{"formula": "orthorhombic KYHgTe₃", "sg": "Cmcm", "case": "gap: own, wavelength: 2000, thickness: 500", "xc": "r²SCAN+rVV10 with independent particles and r²SCAN+rVV10's gap, at 2000 nm", "n at 2000 nm (for ħω < direct E_g)": 2.90, "optical birefringence at λ = 2000 nm (provided ħω is below the direct bandgap)": 0.229}
{"formula": "orthorhombic RbHgScSe₃", "sg": "Cmcm", "case": "gap: own, wavelength: 2000, thickness: 500", "xc": "r²SCAN+rVV10 with independent particles and r²SCAN+rVV10's gap, at 2000 nm", "n at 2000 nm (for ħω < direct E_g)": 2.73, "optical birefringence at λ = 2000 nm (provided ħω is below the direct bandgap)": 0.414}